gas-phase reaction V(NtBu)(NH2)3 → V(NtBu)(NH2)2 + NH2; PBE0-D3(BJ); d(V-N) to the leaving ligand in the reactant 1.852 angstrom; sum of Wiberg-Mayer bond orders to the leaving ligand 0.99; relaxed stretching force constant of the bond being broken 321 N/m; atoms-in-molecules (AIM) charge on the leaving ligand in the reactant -0.49 e; bond snapping energy (electronic, unrelaxed fragments) 358 kJ mol⁻¹
gas-phase reaction VO(NEtMe)3 → VO(NEtMe)2 + NEtMe; PBE0-D3(BJ); d(V-N) to the leaving ligand in the reactant 1.847 angstrom; sum of Wiberg-Mayer bond orders to the leaving ligand 0.95; relaxed stretching force constant of the bond being broken 339 N/m; atoms-in-molecules (AIM) charge on the leaving ligand in the reactant -0.42 e; bond snapping energy (electronic, unrelaxed fragments) 328 kJ mol⁻¹